Calculated properties

Cs2NbClI5 (I4mm), Br substituting for Cl, 1 in 4
functional: hybrid DFT (HSE06)
mean density of states in a window of roughly ±0.4 eV centred on EF: 0.345 states/eV per atom

rhombohedral MoTaS3Se (#160), tellurium-for-selenium substitution, 1 in 4
functional: HISS
mean density of states in a window of roughly ±0.4 eV centred on EF: 0.306 states/eV per atom

tetragonal Nb5Ta2 (#139), neutral vacant niobium site (site 1 of 3), 35-atom cell
functional: GAM
mean density of states in a window of roughly ±0.4 eV centred on EF: 1.381 states/eV per atom

trigonal ordered Ba0.5Sr0.5IrO3 (#156)
functional: DFT (r2SCAN)
mean density of states in a window of roughly ±0.4 eV centred on EF: 0.441 states/eV per atom

CaAu2Al (P63/mmc), Hf substituting for Ca, 1 in 8
functional: SCAN
mean density of states in a window of roughly ±0.4 eV centred on EF: 0.352 states/eV per atom

tetragonal InZn7Ca2 (#115), nickel-for-zinc substitution (site 3 of 5), 7.14% Ni
functional: DFT-LDA
mean density of states in a window of roughly ±0.4 eV centred on EF: 0.477 states/eV per atom

Mg2Pd3Cu3 (Pmmm), neutral Cu-on-Mg antisite, 32-atom cell
functional: hybrid DFT (HSE06)
mean density of states in a window of roughly ±0.4 eV centred on EF: 0.200 states/eV per atom

TaNb2C3 (C2/m)
functional: DFT (PBEsol)
mean density of states in a window of roughly ±0.4 eV centred on EF: 0.334 states/eV per atom

cubic Ni4MnY (#216), calcium-for-yttrium substitution, 1 in 4
functional: r2SCAN+rVV10
mean density of states in a window of roughly ±0.4 eV centred on EF: 0.720 states/eV per atom
spin polarization near the Fermi level: -53.67 %
total spin moment per cell: 23.39 μB
largest atomic spin magnetic moment: 4.216 μB

monoclinic Al8Pd4Sr (#12), gold-for-palladium substitution, 1 in 8
functional: hybrid DFT (HSE06)
mean density of states in a window of roughly ±0.4 eV centred on EF: 0.221 states/eV per atom

hexagonal LaMg2 (#194)
functional: rev-vdW-DF2
mean density of states in a window of roughly ±0.4 eV centred on EF: 1.117 states/eV per atom

tetragonal SnPt2 (#139)
functional: vdW-DF2
mean density of states in a window of roughly ±0.4 eV centred on EF: 0.357 states/eV per atom